Computed values

* LaPt2Si2 (P4/nmm), Ge substituting for Si (4-fold site), 25% Ge: DFT (LDA) density of states within about 0.4 eV of the Fermi level 0.517 states/eV per atom
* CdHgTe2 (110) surface (Pmc2_1, No. 26), 11.9 Å thick film: PBEsol+D3(BJ) (remark: doubtful: it includes the strain energy of another functional's geometry) surface energy 0.37 J/m²
* chalcopyrite CuAlTe2: DFT-PBE lattice constant a 6.096 Å, lattice constant c 12.11 Å, density 5.102 g/cm³, mean distance to the nearest neighbour 2.619 Å, shortest distance between two atoms 2.604 Å [measured: a = 5.976, c = 11.8 Å (chalcopyrite, 298 K), density = 5.5 g/cm³ (chalcopyrite)]
* TiSiC2 (11-20) surface (R3m, No. 160), 4.8 Å thick film: PW91 (remark: doubtful: it includes the strain energy of another functional's geometry) surface energy 2.08 J/m²
* Mg2Cd2SeTe3 (Amm2), Bi substituting for Se, 1 in 4: DFT-PBE substitution energy 2.51 eV
* GeSi2C2Sn (P3m1), In substituting for Si (site 2 of 4), 1 in 12: DFT-PBE (remark: doubtful: it includes the strain energy of another functional's geometry) substitution energy 1.59 eV
* TeO2 (001) surface (P4_32_12, No. 96), 5.6 Å thick film: PBE+D3 ionization potential 5.92 eV
* W2S3Se (P3m1, No. 156), neutral H_i, 24-atom supercell, referenced to the pure elements: PET-OMat-S+D3(BJ) (machine-learned potential) formation energy 0.56 eV
* CrWMoO9 (P2/m, No. 10): DFT-PBEsol formation energy -1.80 eV per atom
* B20 CoSi (P2_13, No. 198), neutral V_Co, silicon-rich, 32 atoms/cell: DFT-PBEsol formation energy 0.16 eV
* hexagonal Ag2O (P-3m1, No. 164): DFT (LDA) density of states within about 0.4 eV of the Fermi level 0.509 states/eV per atom
* K2Be2AsP (P-6m2, No. 187), Te_As, 1 of 4 replaced: DFT-PBEsol (remark: doubtful: the moment doesn't fit the electron count, so bands are partly filled on this k-mesh) net spin moment of the cell 0.555 μB, largest spin moment on one atom 0.032 μB
* SnGeBi4S8 (C2/m, No. 12): rVV10 lattice constant a 25.29 Å, lattice constant b 4.071 Å, lattice constant c 7.070 Å, density 5.883 g/cm³, mean distance to the nearest neighbour 2.780 Å, β of the conventional cell 95.44 °
* Ag3Cd (P6_3/mmc, No. 194): DFT-PBE density of states within about 0.2 eV of the Fermi level 0.224 states/eV per atom
* W2Co2BAs (100) surface (Pmn2_1, No. 31), 5.1 Å thick film: DFT-PBEsol density of states within about 0.2 eV of the Fermi level 0.904 states/eV per atom
* In3N2As (Imm2), (100) surface, 7.5 Å film: DFT-PBEsol ionization potential 5.04 eV